Si migration along the hcp Ru (20$\bar{2}$1)[1$\bar{2}$10] symmetric tilt GB | GGA-PBEsol (remark: the same calculation in r2SCAN missed its lab check) | activation energy Q for diffusion parallel to [1$\bar{2}$10], incl. any defect formation: 3.15 eV | activation energy Q for diffusion parallel to [10$\bar{1}$$\bar{4}$], incl. any defect formation: 4.44 eV | change in diffusion activation energy from bulk to boundary (direction of lowest activation energy): -1.47 eV | activation enthalpy of s·δ·D$_{gb}$ relative to volume diffusion, lowest-energy direction: -2.15 eV
Mn diffusion along the Σ5 (001) twist grain boundary in fcc Cu | r2SCAN meta-GGA (remark: this method missed its lab check; may depend on the cell's width) | activation energy Q for diffusion parallel to [$\bar{1}$30], incl. any defect formation: 1.01 eV | change in diffusion activation energy from bulk to boundary (direction of lowest activation energy): -0.97 eV | activation enthalpy of s·δ·D$_{gb}$ relative to volume diffusion, lowest-energy direction: -1.22 eV
H diffusion along the Σ11 (332)[1-10] symmetric tilt grain boundary in bcc Mo | RPBE (remark: the same calculation in r2SCAN missed its lab check) | activation energy Q for diffusion parallel to [1$\bar{1}$0], incl. any defect formation: 0.71 eV | activation energy Q for diffusion parallel to [11$\bar{3}$], incl. any defect formation: 0.24 eV | change in diffusion activation energy from bulk to boundary (direction of lowest activation energy): 0.09 eV | activation enthalpy of s·δ·D$_{gb}$ relative to volume diffusion, lowest-energy direction: -0.68 eV
Br diffusion within the Σ5 symmetric tilt grain boundary with (310) boundary plane and [001] tilt axis in fcc Rh | r2SCAN meta-GGA (remark: this method missed its lab check) | activation energy Q for diffusion parallel to [001], incl. any defect formation: 1.64 eV | activation energy Q for diffusion parallel to [1$\bar{3}$0], incl. any defect formation: 1.64 eV | change in diffusion activation energy from bulk to boundary (direction of lowest activation energy): -1.24 eV | activation enthalpy of s·δ·D$_{gb}$ relative to volume diffusion, lowest-energy direction: -2.82 eV
interfacial diffusion of Co at the Cu(111)/β-Si$_{3}$N$_{4}$(0001) coincidence interface, matched at 9:1 surface cells, rotated by 0°, Si3N4 strained by -0.3% and -0.3% | RPBE (remark: the same calculation in r2SCAN missed its lab check; an idealized interface) | activation energy Q for diffusion parallel to [$\bar{1}$01], incl. any defect formation: 1.99 eV | activation energy Q for diffusion parallel to [1$\bar{2}$1], incl. any defect formation: 1.99 eV | change in diffusion activation energy from bulk to boundary (direction of lowest activation energy): 0.14 eV | activation enthalpy of s·δ·D$_{gb}$ relative to volume diffusion, lowest-energy direction: -0.20 eV
Mn diffusion along the coincidence-site-lattice interface between Rh(111) and Al-terminated α-Al$_{2}$O$_{3}$(0001), matched at 3:1 surface cells, rotated by 30°, Al2O3 strained by -2.2% and -2.2% | RPBE (remark: the same calculation in r2SCAN missed its lab check; an idealized interface; the cell's two interfaces act on each other across the thin layer) | activation energy Q for diffusion parallel to [$\bar{1}$01], incl. any defect formation: 2.37 eV | activation energy Q for diffusion parallel to [1$\bar{2}$1], incl. any defect formation: 2.37 eV | change in diffusion activation energy from bulk to boundary (direction of lowest activation energy): -0.97 eV | activation enthalpy of s·δ·D$_{gb}$ relative to volume diffusion, lowest-energy direction: -1.17 eV
Al diffusion within the Σ5 symmetric tilt grain boundary with (310) boundary plane and [001] tilt axis in fcc Ir | r2SCAN meta-GGA (remark: this method missed its lab check) | activation energy Q for diffusion parallel to [001], incl. any defect formation: 2.66 eV | activation energy Q for diffusion parallel to [1$\bar{3}$0], incl. any defect formation: 2.35 eV | change in diffusion activation energy from bulk to boundary (direction of lowest activation energy): -1.76 eV | activation enthalpy of s·δ·D$_{gb}$ relative to volume diffusion, lowest-energy direction: -1.94 eV
C diffusion along the coincidence interface of Cu(111) with two sheets of graphene, matched at 12:13 surface cells, rotated by 16.1°, graphene strained by -1.5% and -1.5% | RPBE+D4 (remark: the same calculation in r2SCAN missed its lab check; an idealized interface; its electronic state is unsure; its dispersion energy is unsure) | activation energy Q for diffusion parallel to [$\bar{1}$01], incl. any defect formation: 0.33 eV | activation energy Q for diffusion parallel to [1$\bar{2}$1], incl. any defect formation: 0.33 eV | change in diffusion activation energy from bulk to boundary (direction of lowest activation energy): -0.90 eV | activation enthalpy of s·δ·D$_{gb}$ relative to volume diffusion, lowest-energy direction: -1.21 eV